Relaxed structures from a DFT study of Ta on Si's site in SiC (P63mc); 4H polytype, on the quasi-cubic site of Si

They can include metastable forms, forms that only their symmetry keeps from distorting, and reference structures, such as a clean host or a free molecule. Many lattices were held, and may come from another functional. Learned potentials proposed many of the starting structures, and made any amorphous part.

A supercell with the defect (80 C, 79 Si and 1 Ta atoms, charge -1, net moment 2 μB), relaxed in HSE06:
160
Lattice="-6.1558 10.6622 0 7.6948 -2.6655 -10.0772 -12.3116 -5.3311 0" pbc="T T T"
Si -3.078 -5.332 -10.032
C -6.177 -5.325 -8.205
C -7.695 -2.666 -8.187
C -4.633 -2.654 -8.207
C 1.539 -2.664 -8.186
C 4.617 -2.665 -8.185
C -1.523 -2.65 -8.205
C -9.232 0.002 -8.187
C -6.159 -0.001 -8.194
C -3.08 0 -8.184
C 0.003 0.007 -8.19
C 3.071 0.003 -8.191
C -10.778 2.647 -8.204
C -7.691 2.648 -8.207
C -4.617 2.665 -8.184
C -1.538 2.664 -8.192
C 1.542 2.668 -8.188
C -6.135 5.338 -8.206
C -3.069 5.334 -8.189
C 0.002 5.326 -8.191
C -3.08 -5.33 -8.109
Si -4.674 -6.252 -7.557
Si -6.152 -3.558 -7.557
Si -0.007 -3.557 -7.558
Si -3.078 -3.492 -7.56
Si -7.695 -0.889 -7.559
Si -4.624 -0.886 -7.556
Si -1.534 -0.88 -7.556
Si 1.533 -0.886 -7.558
Si 4.605 -0.886 -7.556
Si -9.235 1.785 -7.557
Si -6.156 1.77 -7.557
Si -3.077 1.777 -7.558
Si 0.002 1.782 -7.559
Si 3.077 1.778 -7.558
Si -7.643 4.413 -7.561
Si -4.606 4.445 -7.557
Si -1.535 4.438 -7.56
Si 1.541 4.444 -7.559
Si -3.079 7.108 -7.558
Si -0.003 7.098 -7.555
C -7.752 -6.219 -5.662
C -9.238 -3.554 -5.66
C -6.157 -3.558 -5.66
C -3.077 -3.299 -5.73
C -10.768 -0.887 -5.661
C -7.699 -0.89 -5.661
C -4.638 -0.859 -5.663
C 1.522 -0.886 -5.661
C -1.517 -0.843 -5.662
C -12.341 1.73 -5.662
C -6.14 1.745 -5.664
C -9.237 1.782 -5.659
C -3.074 1.777 -5.662
C 0.008 1.792 -5.661
C -11.006 4.309 -5.73
C -7.475 4.318 -5.73
C -4.567 4.443 -5.664
C -1.531 4.429 -5.663
C -6.163 7.106 -5.662
C -3.083 7.106 -5.663
Ta -9.239 5.333 -5.341
Si -6.211 -5.347 -5.033
Si -10.768 -2.658 -5.037
Si -7.695 -2.666 -5.037
Si -4.63 -2.623 -5.031
Si -1.526 -2.611 -5.035
Si -9.232 0.003 -5.037
Si -6.158 -0.001 -5.037
Si -3.081 0.004 -5.044
Si 0.005 0.022 -5.037
Si 3.052 0.001 -5.036
Si -10.815 2.627 -5.034
Si -7.663 2.636 -5.033
Si -4.614 2.664 -5.045
Si -1.538 2.663 -5.039
Si -6.104 5.317 -5.036
Si -3.056 5.33 -5.041
Si -0.005 5.31 -5.037
Si -4.623 7.996 -5.043
Si -1.547 7.995 -5.044
C -3.079 0 -3.151
C -13.851 2.665 -3.153
C -4.617 2.665 -3.153
C -3.073 5.332 -3.151
C -4.617 7.997 -3.152
C -9.241 -5.328 -3.144
C -10.772 -2.664 -3.145
C -7.697 -2.664 -3.144
C -4.621 -2.659 -3.143
C -12.311 -0.007 -3.144
C -9.233 -0.001 -3.144
C -6.158 -0.001 -3.147
C 0.003 0.006 -3.144
C -10.779 2.657 -3.145
C -7.692 2.66 -3.145
C -1.538 2.665 -3.146
C -12.322 5.33 -3.144
C -9.235 5.33 -3.13
C -6.147 5.332 -3.147
C -7.691 8.005 -3.147
Si -10.773 -4.436 -2.508
Si -7.695 -4.443 -2.516
Si -12.308 -1.78 -2.51
Si -9.235 -1.777 -2.51
Si -6.154 -1.775 -2.517
Si -3.077 -1.778 -2.521
Si -13.849 0.889 -2.522
Si -10.772 0.889 -2.515
Si -7.693 0.891 -2.517
Si -4.617 0.889 -2.522
Si -1.541 0.888 -2.52
Si -15.39 3.553 -2.524
Si -12.31 3.555 -2.52
Si -9.234 3.57 -2.534
Si -6.157 3.556 -2.523
Si -3.079 3.556 -2.524
Si -10.76 6.212 -2.534
Si -7.708 6.212 -2.536
Si -4.615 6.22 -2.519
Si -6.154 8.886 -2.52
C -10.772 -4.436 -0.608
C -12.308 -1.781 -0.609
C -9.236 -1.779 -0.608
C -6.152 -1.772 -0.625
C -13.852 0.89 -0.63
C -10.772 0.886 -0.622
C -7.689 0.89 -0.625
C -4.615 0.89 -0.623
C -1.539 0.888 -0.625
C -9.234 3.547 -0.622
C -15.388 3.551 -0.632
C -12.311 3.554 -0.621
C -6.156 3.556 -0.625
C -3.081 3.557 -0.63
C -13.852 6.22 -0.622
C -10.778 6.224 -0.62
C -7.688 6.222 -0.625
C -4.613 6.221 -0.623
C -9.23 8.885 -0.623
C -6.151 8.883 -0.628
Si -7.687 -2.663 -0.004
Si -12.317 0.003 -0.005
Si -9.228 0.005 -0.003
Si -6.155 0.001 0.001
Si -3.078 -0.002 0
Si -16.926 2.665 -0.001
Si -13.851 2.665 -0.004
Si -10.771 2.664 0
Si -7.697 2.667 -0.003
Si -4.62 2.668 -0.004
Si -1.548 2.666 -0.005
Si -15.388 5.324 -0.006
Si -12.311 5.333 0
Si -9.234 5.33 -0.013
Si -6.156 5.333 -0.004
Si -3.078 5.331 -0.001
Si -10.771 7.995 -0.002
Si -7.692 7.992 -0.004
Si -6.158 10.655 -0.004

A supercell with the defect (80 C, 79 Si and 1 Ta atoms, charge -1), relaxed in HSE06:
160
Lattice="-6.1558 10.6622 0 7.6948 -2.6655 -10.0772 -12.3116 -5.3311 0" pbc="T T T"
Si 3.08 0 -10.075
Si -1.538 -2.664 -10.031
C -6.154 -5.331 -8.185
C -3.079 -5.35 -8.203
C -7.7 -2.665 -8.191
C -4.637 -2.659 -8.204
C 1.559 -2.661 -8.203
C 4.627 -2.665 -8.19
C -9.229 0.002 -8.189
C -6.154 -0.001 -8.188
C -3.093 0.012 -8.206
C 0.016 0.015 -8.204
C 3.079 0 -8.185
C -10.769 2.66 -8.192
C -7.691 2.668 -8.187
C -4.618 2.664 -8.195
C -1.539 2.664 -8.186
C 1.543 2.672 -8.191
C -6.149 5.314 -8.206
C -3.075 5.33 -8.185
C 0.003 5.329 -8.192
C -1.542 -2.665 -8.107
Si -4.617 -6.23 -7.556
Si -6.166 -3.552 -7.555
Si -3.134 -3.587 -7.553
Si 0.05 -3.584 -7.56
Si -7.694 -0.889 -7.56
Si -4.611 -0.894 -7.557
Si 1.532 -0.894 -7.557
Si 4.618 -0.89 -7.558
Si -1.539 -0.827 -7.563
Si -9.229 1.779 -7.559
Si -6.155 1.776 -7.561
Si -3.084 1.78 -7.557
Si 0.006 1.786 -7.556
Si 3.074 1.777 -7.558
Si -4.615 4.435 -7.558
Si -1.537 4.441 -7.559
Si 1.543 4.446 -7.56
Si -7.694 4.451 -7.556
Si -3.067 7.108 -7.557
Si 0.005 7.103 -7.561
C -7.7 -6.224 -5.662
C -3.308 -3.683 -5.724
C -9.252 -3.553 -5.661
C -6.214 -3.555 -5.662
C -10.763 -0.874 -5.662
C -7.7 -0.89 -5.661
C -4.619 -0.894 -5.66
C 1.531 -0.892 -5.662
C -1.541 -0.634 -5.73
C -12.303 1.763 -5.664
C -9.229 1.778 -5.661
C -6.159 1.774 -5.662
C -3.098 1.807 -5.664
C 0.021 1.821 -5.661
C -10.799 4.397 -5.663
C -7.698 4.445 -5.658
C -4.6 4.411 -5.664
C -1.534 4.442 -5.663
C -5.939 6.981 -5.725
C -3.031 7.107 -5.663
Ta -1.531 -2.654 -5.362
Si -6.163 -5.333 -5.045
Si -7.721 -2.665 -5.037
Si -4.672 -2.682 -5.032
Si -10.767 -2.643 -5.036
Si -9.228 0.008 -5.038
Si -6.158 -0.002 -5.038
Si -3.096 0.044 -5.03
Si 3.072 -0.001 -5.042
Si 0.015 0.054 -5.034
Si -10.776 2.646 -5.038
Si -13.829 2.662 -5.041
Si -7.693 2.667 -5.037
Si -4.62 2.665 -5.037
Si -1.541 2.669 -5.044
Si -9.275 5.297 -5.034
Si -6.125 5.295 -5.029
Si -3.074 5.329 -5.045
Si 0.003 5.327 -5.04
Si -4.565 7.984 -5.032
C -9.234 -5.33 -3.152
C -13.844 2.667 -3.151
C -1.539 2.667 -3.151
C -12.312 5.333 -3.153
C -3.076 5.33 -3.152
C -10.768 -2.658 -3.143
C -7.702 -2.661 -3.144
C -4.626 -2.665 -3.145
C -12.309 0 -3.146
C -9.232 0.004 -3.145
C -6.159 0.002 -3.145
C -3.081 0.007 -3.143
C 0.005 0.012 -3.147
C -10.771 2.66 -3.145
C -7.693 2.665 -3.144
C -4.619 2.665 -3.146
C -9.239 5.325 -3.145
C -6.151 5.325 -3.143
C -7.693 7.996 -3.149
C -4.604 7.997 -3.145
Si -10.769 -4.439 -2.518
Si -7.695 -4.441 -2.524
Si -12.312 -1.776 -2.519
Si -9.233 -1.768 -2.507
Si -6.156 -1.776 -2.516
Si -3.062 -1.787 -2.54
Si -13.85 0.891 -2.524
Si -10.768 0.887 -2.51
Si -7.695 0.89 -2.51
Si -4.616 0.891 -2.515
Si -1.538 0.89 -2.521
Si -15.384 3.556 -2.517
Si -12.308 3.556 -2.523
Si -9.232 3.556 -2.515
Si -6.153 3.556 -2.515
Si -3.078 3.554 -2.521
Si -10.771 6.223 -2.522
Si -7.695 6.238 -2.54
Si -4.615 6.221 -2.522
Si -6.167 8.879 -2.544
C -10.766 -4.443 -0.627
C -12.309 -1.777 -0.624
C -9.231 -1.769 -0.607
C -6.155 -1.775 -0.622
C -13.852 0.891 -0.63
C -10.767 0.886 -0.608
C -7.695 0.888 -0.608
C -4.613 0.893 -0.624
C -1.534 0.89 -0.623
C -15.383 3.556 -0.622
C -12.311 3.556 -0.631
C -9.231 3.553 -0.622
C -6.149 3.555 -0.624
C -3.074 3.555 -0.623
C -13.848 6.218 -0.631
C -10.77 6.22 -0.623
C -7.692 6.216 -0.626
C -4.614 6.222 -0.625
C -9.235 8.889 -0.626
C -6.147 8.889 -0.63
Si -13.848 -2.666 0.001
Si -10.771 -2.67 -0.003
Si -7.691 -2.671 -0.004
Si -12.318 0.002 -0.004
Si -6.147 0.002 -0.002
Si -3.075 -0.002 -0.004
Si -13.849 2.666 -0.001
Si -10.777 2.67 -0.005
Si -7.688 2.67 -0.003
Si -15.386 5.332 0
Si -12.311 5.331 -0.004
Si -9.23 5.331 -0.002
Si -6.157 5.334 -0.005
Si -3.079 5.333 -0.003
Si -10.769 7.999 -0.002
Si -7.692 7.997 -0.014
Si -4.616 7.999 -0.005
Si -6.151 10.658 -0.006
